We ran DFT (r2SCAN) on the Ir2Si/3C-SiC (110) metal-semiconductor junction and found that its interfacial energy per unit area (γ_int) is 1.35 J/m².
When the Sr/6H-SiC (000-1) metal-semiconductor junction is calculated with DFT (r2SCAN), the interfacial energy per unit area (γ_int) is 1.29 J/m².
We ran DFT (r2SCAN) on the Ir2Si/GaN (000-1) metal-semiconductor junction and found that its interfacial energy per unit area (γ_int) is 1.40 J/m².
We ran DFT (r2SCAN) on the YRh2/4H-SiC (000-1) metal-semiconductor junction and found that its interfacial energy per unit area (γ_int) is 1.04 J/m².
We ran DFT (r2SCAN) on VB on α-Ga2O3(0001) and found that its interfacial energy per unit area (γ_int) is -0.27 J/m².
When Sr on GaP(110) is calculated with DFT (r2SCAN), the interfacial energy per unit area (γ_int) is -1.52 J/m².
We ran DFT (r2SCAN) on the CoSi2/InAlAs2 (001) metal-semiconductor junction and found that its interfacial energy per unit area (γ_int) is 1.99 J/m².
We ran DFT (r2SCAN) on the Zr2Ni/GaAs (001) metal-semiconductor junction and found that its interfacial energy per unit area (γ_int) is -0.06 J/m².
We ran DFT (r2SCAN) on the ZrPt3/Ge (111) metal-semiconductor junction and found that its interfacial energy per unit area (γ_int) is 0.10 J/m².
We ran DFT (r2SCAN) on HfGa3 on diamond(001) and found that its interfacial energy per unit area (γ_int) is 3.50 J/m².
When the Na/AlGaAs2 (001) metal-semiconductor junction is calculated with DFT (r2SCAN), the interfacial energy per unit area (γ_int) is -0.59 J/m².
When the YB12/α-Ga2O3 (0001) metal-semiconductor junction is calculated with DFT (r2SCAN), the interfacial energy per unit area (γ_int) is -0.53 J/m².
We ran DFT (r2SCAN) on the ScGa/4H-SiC (000-1) metal-semiconductor junction and found that its interfacial energy per unit area (γ_int) is 1.33 J/m².
When the TiOs/Si (111) metal-semiconductor junction is calculated with DFT (r2SCAN), the interfacial energy per unit area (γ_int) is 1.12 J/m².
We ran DFT (r2SCAN) on the IrSn2/GaAs (001) metal-semiconductor junction and found that its interfacial energy per unit area (γ_int) is 0.91 J/m².
We ran DFT (r2SCAN) on the Ni3Ga/ZnSe (001) metal-semiconductor junction and found that its interfacial energy per unit area (γ_int) is 1.12 J/m².
We ran DFT (r2SCAN) on the La5Si3/Si (111) metal-semiconductor junction, with As segregation and found that its interfacial energy per unit area (γ_int) is -0.54 J/m².
When the K/Ga2AsSb (001) metal-semiconductor junction is calculated with DFT (r2SCAN), the interfacial energy per unit area (γ_int) is -0.73 J/m².
When the Sc3In/ZnO (10-10) metal-semiconductor junction is calculated with DFT (r2SCAN), the interfacial energy per unit area (γ_int) is -6.30 J/m².
We ran DFT (r2SCAN) on ScSe on InAs(001) and found that its interfacial energy per unit area (γ_int) is 0.11 J/m².
When the RhPb2/Si (111) metal-semiconductor junction is calculated with DFT (r2SCAN), the interfacial energy per unit area (γ_int) is -0.05 J/m².
When the NbRh3/c-BN (110) metal-semiconductor junction is calculated with DFT (r2SCAN), the interfacial energy per unit area (γ_int) is 3.81 J/m².
When the TiCu/Ga2AsSb (110) metal-semiconductor junction is calculated with DFT (r2SCAN), the interfacial energy per unit area (γ_int) is 0.20 J/m².
When the Hf2Au/InGaP2 (110) metal-semiconductor junction is calculated with DFT (r2SCAN), the interfacial energy per unit area (γ_int) is -0.09 J/m².